Calculated properties

Crystal	Functional	Remark	Result
one W atom on free-standing monolayer 1H-MoS2 with one S vacancy in the upper face	HSE06+rVV10 on r2SCAN+rVV10 geometries	not checked against measurements; from below, a trap on the path costs more to leave; assumes that the spin changes freely	ΔE‡ for downward passage through the sheet, relative to the landing site on the upper face 2.84 eV; through-layer migration barrier for an atom landing on the lower face, relative to its landing site 2.11 eV
single Pd adatom on free-standing monolayer h-BN containing a B monovacancy with its 3 edge atoms substituted by O	HSE06+rVV10 on r2SCAN+rVV10 geometries	not checked against measurements	penetration barrier through the sheet from the landing site 2.68 eV
single K atom on free-standing ML h-BN with an B-rich 5-7 tilt grain boundary (B-B bonds, misorientation 21.8°)	rev-vdW-DF2 on r2SCAN+rVV10 geometries	not checked against measurements	ΔE‡ for downward passage through the sheet, relative to the landing site on the upper face 8.21 eV; through-layer migration barrier for an atom landing on the lower face, relative to its landing site 8.08 eV
one V atom on free-standing monolayer graphene with three missing atoms forming a trivacancy	r2SCAN+rVV10	not checked against measurements; the atom falls into the opening, which then holds it; leaving the opening costs more	penetration barrier through the sheet from the landing site 0.00 eV
one Bi atom on unsupported monolayer h-BN with one missing N atom	rev-vdW-DF2 on r2SCAN+rVV10 geometries	not checked against measurements	ΔE‡ for downward passage through the sheet, relative to the landing site on the upper face 7.67 eV; through-layer migration barrier for an atom landing on the lower face, relative to its landing site 7.66 eV
Ru adatom on free-standing monovacancy graphene (one C atom missing)	rev-vdW-DF2 on r2SCAN+rVV10 geometries	not checked against measurements; leaving the opening costs more	penetration barrier through the sheet from the landing site 4.01 eV
Mg (single atom) / free-standing pristine 1L GaSe	RPBE on r2SCAN+rVV10 geometries	not checked against measurements; a trap on the path costs more to leave	penetration barrier through the sheet from the landing site 1.77 eV
one Rh atom on free-standing monolayer 1T-PtSe2 with two Se vacancies, one in each face and as close as they can be	RPBE on r2SCAN+rVV10 geometries	not checked against measurements; leaving the opening costs more	penetration barrier through the sheet from the landing site 1.46 eV
lone cobalt atom on a free-standing one-layer 1T-PtSe$_{2}$ membrane with one missing Se atom in the top face	rev-vdW-DF2 on r2SCAN+rVV10 geometries	not checked against measurements; from below, a trap on the path costs more to leave; assumes that the spin changes freely	ΔE‡ for downward passage through the sheet, relative to the landing site on the upper face 1.94 eV; through-layer migration barrier for an atom landing on the lower face, relative to its landing site 0.94 eV
Re adatom on free-standing graphene with a divacancy having 4 edge C atoms substituted by N	RPBE on r2SCAN+rVV10 geometries	not checked against measurements; leaving the opening costs more	penetration barrier through the sheet from the landing site 0.20 eV
one Ir atom on a free-standing 1H-MoS$_{2}$ monolayer with a top-bottom S vacancy pair at the closest possible separation	HSE06+rVV10 on r2SCAN+rVV10 geometries	not checked against measurements; leaving the opening costs more	penetration barrier through the sheet from the landing site 1.75 eV
Ti adatom on freestanding h-BN (monolayer) with a four-atom pore, made by removing one N and its three neighbours, with all 6 rim atoms replaced by O	rev-vdW-DF2 on r2SCAN+rVV10 geometries	not checked against measurements	penetration barrier through the sheet from the landing site 0.09 eV
one Ti atom on free-standing single-layer 1H-MoS$_{2}$ with 2 S vacancies at nearest separation across the two faces, at +2% (tensile) biaxial strain	RPBE on r2SCAN+rVV10 geometries	not checked against measurements	penetration barrier through the sheet from the landing site 2.87 eV
lone gold atom on a free-standing one-layer 1T-ZrS$_{2}$ membrane with two S vacancies, one in each face and as near each other as possible	rev-vdW-DF2 on r2SCAN+rVV10 geometries	not checked against measurements; the empty opening is metastable; leaving the opening costs more	penetration barrier through the sheet from the landing site 1.24 eV
lone indium atom on a free-standing one-layer 1T-PtS$_{2}$ membrane with two S vacancies, one in each face and as near each other as possible	HSE06+rVV10 on r2SCAN+rVV10 geometries	not checked against measurements; the empty opening is metastable	penetration barrier through the sheet from the landing site 1.38 eV
one Sc atom on free-standing monolayer h-BN with a six-atom hole (one ring) whose 6 rim atoms each carry one H	RPBE on r2SCAN+rVV10 geometries	not checked against measurements	penetration barrier through the sheet from the landing site 0.43 eV